| formula | space group | case | method | result |
|---|---|---|---|---|
| FeMnSr2O6 | P4/mmm, #123 | neutral manganese monovacancy (V_Mn), 40 atoms per supercell, pure elements as reference | GGA-PBEsol | defect formation energy 6.48 eV |
| AlTi2N MAX phase | - | - | r²SCAN | electronic DOS in a window of about ±0.2 eV centered on the Fermi energy 0.452 states/eV per atom |
| ZnIrMg4 | I4/m, #87 | silver-for-iridium substitution (Ag_Ir), site fraction 1/10 | PET-OMAD-S (machine-learned potential) | substitution energy E_sub 0.82 eV |
| CdSn4Te5 | I4/mmm | - | GGA-PBEsol | bulk modulus B 48 GPa |
| Rh3Ti2Y(101) | P4/mmm, #123 | 8.8 Å thick film | r²SCAN | vacuum work function 3.59 eV |
| NiRh2Cs2S4(110) | Fmmm, #69 | 5.1 Å thick film | GGA-PBEsol | γ_surf 0.80 J/m^2 |
| Al2BaS4 | - | (100)-cut slab, slab thickness of about 8 Å, indexed in the ordered cell, S atoms nearest the surface replaced with Se | HSE | conduction band minimum below the vacuum level 2.58 eV |
| ordered AlTeCl0.5Br0.5 | Cm, #8 | neutral chlorine monovacancy (V_Cl), 36-atom supercell | LDA | M_tot per cell 1 μ_B; largest single-site spin moment (m_max) 0.168 μ_B |
| Mg6Ca3SbP2As3 | P31m, #157 | - | HSE | computed energy gap 1.86 eV |
| RuRhAl2 | Fm-3m | (110) surface, 6.3 Å film | GGA-PBEsol | γ_surf 2.51 J/m^2 |
| WVNb2C3 | R3m, #160 | neutral carbon monovacancy (v_C) (site 3 of 3), 28-atom supercell | HSEsol | electronic DOS in a window of about ±0.4 eV centered on the Fermi energy 0.424 states/eV per atom |
| Fe2LaC2(010) | Fddd, #70 | 4.3 Å thick film | GGA-PBEsol | electronic DOS in a window of about ±0.2 eV centered on the Fermi energy 0.842 states/eV per atom |